Computed values

When a neutral V-on-Cr antisite (site 3 of 3) in V3Cr5 in Cmmm (32-atom cell) is calculated with r²SCAN, the electronic DOS in a window of about ±0.4 eV centered on the Fermi energy is 0.805 states/eV per atom.

We ran HISS on a neutral Pd-on-Sb antisite (9-fold site) in Pd6SrSb4 in P-6m2, no. 187 (33-atom supercell) and found that its electronic DOS in a window of about ±0.4 eV centered on the Fermi energy is 0.367 states/eV per atom.

When a B-for-S substitution (next to 1 Ca and 3 Mo) in Mo6CaS8 in R-3, no. 148 (sublattice concentration 1/16) is calculated with r2SCAN+SOC, the electronic DOS in a window of about ±0.4 eV centered on the Fermi energy is 0.400 states/eV per atom.

We ran BEEF-vdW on SnPt2Y2 in P4/mbm, no. 127 and found that its electronic DOS in a window of about ±0.4 eV centered on the Fermi energy is 0.506 states/eV per atom.

We ran HSE06 on ZrRhSn in P-62c and found that its electronic DOS in a window of about ±0.4 eV centered on the Fermi energy is 0.271 states/eV per atom.

We ran optB88-vdW on a Sc-for-Ta substitution in anti-CdI2-type Ta2C (sublattice concentration 1/18) and found that its electronic DOS in a window of about ±0.4 eV centered on the Fermi energy is 0.360 states/eV per atom.

When the neutral Se vacancy (site 2 of 7) in W3TaSSe7 in Cm, no. 8 (24-atom supercell) is calculated with GFN1-xTB (tight binding) (remark: doubtful: the cells may differ in a second way, such as a distortion that only some of them made, so their differences needn't come from the stated change), the electronic DOS in a window of about ±0.4 eV centered on the Fermi energy is 0.103 states/eV per atom.

When Ag5Zr in P4/mmm, no. 123 is calculated with LDA, the electronic DOS in a window of about ±0.4 eV centered on the Fermi energy is 0.490 states/eV per atom.

We ran PBEsol on the neutral As vacancy (site 3 of 4) in Ga3BAs4 in P3m1, no. 156 (32-atom supercell) and found that its electronic DOS in a window of about ±0.4 eV centered on the Fermi energy is 0.122 states/eV per atom.

When ZnRh2Ba in R-3m, no. 166 is calculated with HISS, the electronic DOS in a window of about ±0.4 eV centered on the Fermi energy is 0.299 states/eV per atom.

When Cu3Au-type InSc3 is calculated with WC, the electronic DOS in a window of about ±0.4 eV centered on the Fermi energy is 1.423 states/eV per atom.

When a neutral Pd-on-Ga antisite in GaPdY2 in Fm-3m, no. 225 (32-atom supercell) is calculated with HISS, the electronic DOS in a window of about ±0.4 eV centered on the Fermi energy is 0.435 states/eV per atom.